PBEsol run on the Si adatom on Si-terminated MnP-type PdSi(100), ideal cut (remark: the same calculation in r2SCAN missed its lab check on pure metals' adatoms; a lower path may exist; another, rearranged cut of this plane is lower; this ideal face wouldn't be stable in equilibrium) finished: hopping barrier along [010] = 0.27 eV, activation energy for migration across [010] = 0.60 eV, energy barrier for migration transverse to [010] from the lowest metastable minimum on the path = 0.60 eV
PBEsol on r²SCAN geometries run on W2N (ditungsten nitride) (I41/amd), migration of the Ta interstitial (remark: not checked against measurements; the host's order may not be its lowest; a lower path may be missing) finished: activation energy for migration in the [100] direction = 1.16 eV, activation energy for migration in three dimensions = 1.73 eV, E_sol of Ta at the highest saddle point (μ_Ta = E_bulk) = 8.76 eV, Em for the direct interstitial mechanism, solute never residing on a host site = 0.74 eV
r2SCAN run on single Al adatom on the Ca-terminated (100) surface of C15-Al2Ca, non-reconstructed surface, lowest-γ termination (remark: this method missed its lab check on pure metals' adatoms; uses lower magnetic states in which it wasn't relaxed; this ideal face wouldn't be stable in equilibrium) finished: migration energy along the slower of two perpendicular surface directions = 0.92 eV, activation energy of diffusion, formation plus migration (along the slower of two perpendicular surface axes, stoichiometric crystal at 300 °C) = 1.18 eV, activation barrier for surface hopping along the faster of two axes at right angles = 0.81 eV, activation energy of diffusion, formation plus migration (along the faster of two perpendicular surface axes, stoichiometric crystal at 300 °C) = 1.08 eV
PBEsol on r²SCAN geometries run on Ta2N (tantalum heminitride) (P-31m), Al diffusion via vacancies, occupying the Ta lattice site, associated with a missing Ta atom (remark: not checked against measurements; activation energies built on it missed their lab check) finished: migration barrier within the (001) plane = 3.56 eV, upper-bound activation energy for migration in three dimensions = 3.90 eV, peak energy of the highest impurity–vacancy exchange step, measured from the most strongly bound impurity–vacancy pair = 0.93 eV
PBEsol run on diffusion of the Ni self-interstitial along the Σ5 (310)[001] symmetric tilt grain boundary in CsCl-type NiAl (remark: not checked against measurements; may depend on the cell's width) finished: migration barrier Em, [1-30] direction = 2.10 eV, minimum migration barrier over directions, relative to the bulk value = 0.97 eV, migration barrier in the easiest direction minus the bulk's, plus the segregation energy = -2.59 eV
PBEsol on r²SCAN geometries run on NbN (niobium(III) nitride) (P-6m2), Ru diffusion via vacancies, occupying the N lattice site, associated with a missing N atom (remark: not checked against measurements; a lower path may be missing; activation energies built on it missed their lab check) finished: migration barrier within the (001) plane = 3.24 eV, peak energy of the highest impurity–vacancy exchange step, measured from the most strongly bound impurity–vacancy pair = 2.09 eV
RPBE on r²SCAN geometries run on Ti5Si3 (pentatitanium trisilicide) (P63/mcm), Zn diffusion via vacancies, occupying the Ti lattice site, associated with a missing Ti atom (remark: not checked against measurements; activation energies built on it missed their lab check) finished: activation energy for migration in the [001] direction = 2.37 eV, upper-bound activation energy for migration in three dimensions = 2.68 eV
r2SCAN run on WSi2 (tungsten silicide) (I4/mmm), Ni diffusion via vacancies, occupying the Si lattice site, associated with a missing Si atom (remark: not checked against measurements; a lower, disordered structure isn't counted; activation energies built on it missed their lab check) finished: migration barrier within the (001) plane = 0.44 eV, upper-bound activation energy for migration in three dimensions = 2.26 eV, peak energy of the highest impurity–vacancy exchange step, measured from the most strongly bound impurity–vacancy pair = 0.44 eV